Simulation summary

Within DFT-PBEsol, AlB2-type NbB2 [P6/mmm] is found to have a resistivity–mean free path product in the basal plane of 6.204 10⁻¹⁶ Ω m² and a ρ_0λ along c of 5.798 10⁻¹⁶ Ω m².
hcp Os (at p = 1.5 GPa) was studied in DFT-PBEsol, where its resistivity–mean free path product in the basal plane equals 6.368 10⁻¹⁶ Ω m² and its ρ_0λ along c equals 4.305 10⁻¹⁶ Ω m².
Within WC, Ir (+3% isotropic strain within the (001) plane) is found to have a resistivity–mean free path product in the basal plane of 3.597 10⁻¹⁶ Ω m² and a ρ_0λ along c of 4.094 10⁻¹⁶ Ω m².
Within DFT-r2SCAN, Cu (+0.8% isotropic strain within the (001) plane) is found to have a resistivity–mean free path product in the basal plane of 6.576 10⁻¹⁶ Ω m², a ρ_0λ along c of 6.630 10⁻¹⁶ Ω m², a strain energy E_s of 0.409 meV per atom and an average in-plane stress (σ_xx + σ_yy)/2 (tensile > 0) of 0.858 GPa.